Simulation summary

r²SCAN gives orthorhombic TiSi₃O₈ (space group Pmmm, No. 47) a theoretical density of 4.237 g/cm^3, an average nearest-neighbor distance of 1.785 angstrom, a lattice parameter along the a axis of 2.729 angstrom, a b of 6.098 angstrom, a c lattice constant of 6.125 angstrom and a mean bond length between the Ti site and its 6 nearest neighbours of 1.904 angstrom.
r²SCAN predicts that hexagonal BaAg₂Al₃ (space group P6/mmm, No. 191) has a theoretical density of 5.591 g/cm^3, an average nearest-neighbor distance of 2.875 angstrom, a lattice parameter along the a axis of 5.784 angstrom, a c lattice constant of 4.450 angstrom and a mean bond length between the Al site and its 8 nearest neighbours of 2.837 angstrom.
r²SCAN gives zinc-blende boron phosphide (-2.4% uniaxial strain along [001]) a theoretical density of 3.028 g/cm^3, an average nearest-neighbor distance of 1.953 angstrom, a shortest B–neighbor distance in the first coordination shell of 1.953 angstrom, a d_max from B to its first coordination shell of 1.953 angstrom and an average transverse strain of 0.441 %. Experiment gives unstrained BP (sphalerite, F-43m) a density of 2.9 g/cm³ (low-temperature form).
r²SCAN predicts that tetragonal BaMgAlSn₂ (space group I-4m2, No. 119) has a theoretical density of 4.968 g/cm^3, an average nearest-neighbor distance of 3.033 angstrom, a lattice parameter along the a axis of 4.686 angstrom, a c lattice constant of 12.97 angstrom and a mean bond length between the Al site and its 4 nearest neighbours of 2.874 angstrom.